We ran r2SCAN+U+rVV10 on TlMnTiCl6 (thallium manganese titanium chloride) (space group No. 9) and found that its CBM effective mass is 11.00 m0.

We ran r2SCAN on AgMnSnS4 (silver manganese tin sulfide) (space group No. 74) and found that its Sn 5p orbital occupancy per atom is 2.0, its S 3p orbital occupancy per atom is 4.7 and its barycentre of the filled part of the S 3p band referenced to the valence band edge E_v is -3.15 eV.